Crystal; Space group; System; Method; Result
orthorhombic GaAlAsBi; No. 31; -; GAM; density of states within about 0.2 eV of the Fermi energy 0.030 states/eV per atom
orthorhombic TiTaCo4Ni2; No. 25; at the lattice parameters of TiTaCo4Pt2; DFT (PBEsol); "density of states within about 0.2 eV of the Fermi energy 0.818 states/eV per atom; spin polarisation in the vicinity of the Fermi level -75.18 %; maximum spin magnetic moment on a single atom 1.084 μB; spin-orbit-induced magnetic anisotropy energy (positive for an easy axis) -0.017 meV per atom; MCA energy density (+ easy axis, − easy plane) -0.216 MJ/m³; orbital part of the moment on the most strongly magnetic element 0.042 μB"
monoclinic Ta2Ru; No. 12; ε_[100] = +2.4%, uniaxial; DFT (PBEsol); "density of states within about 0.2 eV of the Fermi energy 0.685 states/eV per atom; E(ε) − E(0) 5.148 meV per atom; uniaxial stress (+ tensile, − compressive) 4.262 GPa"
rhombohedral Cr3W3Ge2; No. 155; at the lattice parameters of V3Cr3Ge2; DFT-LDA; density of states within about 0.2 eV of the Fermi energy 0.565 states/eV per atom
tetragonal Mg4Ni3In; No. 123; at the lattice parameters of Mg4Pd3In; DFT-LDA; density of states within about 0.2 eV of the Fermi energy 0.527 states/eV per atom
monoclinic Au3Ni4In2; No. 12; biaxially strained by +2% in the (001) plane; AM05; density of states within about 0.2 eV of the Fermi energy 0.623 states/eV per atom
CoNb6; I4/mmm; +0.75% uniaxial strain along [001]; r2SCAN meta-GGA; "density of states within about 0.2 eV of the Fermi energy 1.048 states/eV per atom; E(ε) − E(0) 0.519 meV per atom; uniaxial stress (+ tensile, − compressive) 1.351 GPa"
tetragonal Nb5IrGa2; No. 139; -; optB88-vdW; density of states within about 0.2 eV of the Fermi energy 1.000 states/eV per atom